Simulation summary

tetragonal Hf3Ti2N5(110) surface in I4/mmm, #139, 8.8 Å thick
functional: DFT (r2SCAN)
γ_surf: 1.6 J/m^2

SnNi2Se3 in P-3m1, (0001) surface, 5.1 Å film
functional: r2SCAN-L
remark: doubtful: it includes the strain energy of another functional's geometry
γ_surf: 0.3 J/m^2

rhombohedral Sc2Hf2Co3(10-11) surface in R-3m, #166, 11.2 Å thick
functional: r2SCAN+rVV10
γ_surf: 2.1 J/m^2

trigonal LaAuAsH(11-20) surface in P3m1, #156, 6.5 Å thick
functional: hybrid DFT (HSE06)
remark: doubtful: it includes the strain energy of another functional's geometry
γ_surf: 0.7 J/m^2

cubic Te(001) surface in Pm-3m, #221, 9.7 Å thick
functional: PET-OMAD-S (machine-learned potential)
γ_surf: 0.1 J/m^2

CrIr in P-6m2, (11-20) surface, 4.0 Å film
functional: DFT (r2SCAN)
remark: doubtful: the cells may be in different spin or electronic states, so their differences needn't come from the stated change
γ_surf: 2.6 J/m^2

LiGeBiTe3 in P3m1, (11-20) surface, 4.3 Å film
functional: PET-OMat-S (machine-learned potential)
γ_surf: 0.2 J/m^2

CoPt3Ni3 in R3m, (11-20) surface, 5.3 Å film
functional: EAM (force field)
γ_surf: 2.4 J/m^2

fcc Zr(110) surface, 7.9 Å thick
functional: EAM (force field)
γ_surf: 1.6 J/m^2
expt.: Zr (α (hcp), P63/mmc): mean surface energy = 1.9 J/m²

hexagonal NaGeP(11-20) surface in P63mc, #186, 7.2 Å thick
functional: DFT (PBEsol)
γ_surf: 0.8 J/m^2

rhombohedral Ge5SSe3Te(11-20) surface in R3m, #160, 5.9 Å thick
functional: hybrid DFT (HSE06)
γ_surf: 0.3 J/m^2

monoclinic Pb5STe4(010) surface in C2/m, #12, 4.5 Å thick
functional: rev-vdW-DF2
remark: doubtful: it includes the strain energy of another functional's geometry
γ_surf: 0.3 J/m^2

PdCu in R-3m, (11-20) surface, 9.4 Å film
functional: HISS
remark: doubtful: it includes the strain energy of another functional's geometry
γ_surf: 1.5 J/m^2

tetragonal Al2AsBi(110) surface in I-42d, #122, 4.3 Å thick
functional: rev-vdW-DF2
remark: doubtful: it includes the strain energy of another functional's geometry
γ_surf: 0.6 J/m^2

orthorhombic Ru3PtNi2(100) surface in Pmma, #51, 3.7 Å thick
functional: SOGGA
remark: doubtful: it includes the strain energy of another functional's geometry
γ_surf: 2.9 J/m^2

tetragonal Cr2CoB2(101) surface in P4/mbm, #127, 9.1 Å thick
functional: SevenNet-l3i5 (machine-learned potential)
γ_surf: 3.8 J/m^2